Calculated properties

[r²SCAN+rVV10 with HSE06 band edges] ZrO₂(001) [P4₂/nmc] deposited on MoTe₂(0001) [P6₃/mmc], lattice match 2: valence band step from MoTe₂ to ZrO₂ = -3.69 eV, conduction band step from MoTe₂ to ZrO₂ = 0.790 eV
[r²SCAN+rVV10 with HSE06 band edges] C2/m Ga2O3(100) on P-3m1 ZrS2(0001): valence band step from ZrS₂ to Ga₂O₃ = -0.735 eV, conduction band step from ZrS₂ to Ga₂O₃ = 1.76 eV
[r²SCAN+rVV10 with HSE06 band edges] InGaP₂(100) [P4̄m2] [zincblende (110)] deposited on ZnGa₂O₄(110) [Fd3̄m], lattice match 2: valence band step from ZnGa₂O₄ to InGaP₂ = 2.57 eV, conduction band step from ZnGa₂O₄ to InGaP₂ = -0.0689 eV
[r²SCAN+rVV10 with HSE06 band edges] Mg₂Ge(111) [Fm3̄m] deposited on PdSe(100) [P4₂/mbc]: valence band step from PdSe to Mg₂Ge = 0.475 eV, conduction band step from PdSe to Mg₂Ge = -0.0125 eV
[r²SCAN+rVV10 with HSE06 band edges] KBr(110) [Fm3̄m] deposited on KO(110) [Cmce], lattice match 2: valence band step from KO to KBr = -2.07 eV, conduction band step from KO to KBr = -0.788 eV
[r²SCAN+rVV10 with HSE06 band edges] Ca₃SnO(100) [Pm3̄m] deposited on AlN(101̄0) [P6₃mc]: valence band step from AlN to Ca₃SnO = 3.94 eV, conduction band step from AlN to Ca₃SnO = -1.46 eV
[r²SCAN+rVV10 with HSE06 band edges] P-3m1 Mg3Sb2(0001) on Pca21 CoAsS(010): valence band step from CoAsS to Mg₃Sb₂ = 0.760 eV, conduction band step from CoAsS to Mg₃Sb₂ = -0.506 eV
[r²SCAN+rVV10 with HSE06 band edges] BaS₃(001) [P4̄2₁m] deposited on Rb₂TeCl₆(100) [Fm3̄m], lattice match 2: valence band step from Rb₂TeCl₆ to BaS₃ = 1.56 eV, conduction band step from Rb₂TeCl₆ to BaS₃ = 0.942 eV
[r²SCAN+rVV10 with HSE06 band edges] BeTe(110) [F4̄3m] deposited on LaInO₃(100) [Pnma]: valence band step from LaInO₃ to BeTe = 2.09 eV, conduction band step from LaInO₃ to BeTe = 0.127 eV
[r²SCAN+rVV10 with HSE06 band edges] Cu₂HgGeS₄(001) [I4̄2m] deposited on WO₃(001) [P4/nmm]: valence band step from WO₃ to Cu₂HgGeS₄ = 1.61 eV, conduction band step from WO₃ to Cu₂HgGeS₄ = 1.03 eV
[r²SCAN+rVV10 with HSE06 band edges] ZnO₂H₂(001) [P2₁2₁2₁] deposited on TiO₂(100) [P4₂/mnm]: valence band step from TiO₂ to ZnO₂H₂ = -0.515 eV, conduction band step from TiO₂ to ZnO₂H₂ = 1.03 eV
[r²SCAN+rVV10 with HSE06 band edges] P63/mmc MoTe2(0001) on Fm-3m SrF2(111): valence band step from SrF₂ to MoTe₂ = 4.49 eV, conduction band step from SrF₂ to MoTe₂ = -3.37 eV
[r²SCAN+rVV10 with HSE06 band edges] BeTe(110) [F4̄3m] deposited on LaScO₃(100) [Pnma]: valence band step from LaScO₃ to BeTe = 3.09 eV, conduction band step from LaScO₃ to BeTe = -0.365 eV
[r²SCAN+rVV10 with HSE06 band edges] YAlO₃(001) [Pnma] deposited on CuGaS₂(110) [I4̄2d], lattice match 2: valence band step from CuGaS₂ to YAlO₃ = -2.69 eV, conduction band step from CuGaS₂ to YAlO₃ = 2.49 eV
[r²SCAN+rVV10 with HSE06 band edges] Co₃O₄(111) [Fd3̄m] deposited on Si₂N₂O(100) [Cmc2₁]: valence band step from Si₂N₂O to Co₃O₄ = 1.99 eV, conduction band step from Si₂N₂O to Co₃O₄ = -1.46 eV
[r²SCAN+rVV10 with HSE06 band edges] BaAl₂O₄(0001) [P6₃22] deposited on SrS₂(001) [I4/mcm]: valence band step from SrS₂ to BaAl₂O₄ = -2.04 eV, conduction band step from SrS₂ to BaAl₂O₄ = 1.22 eV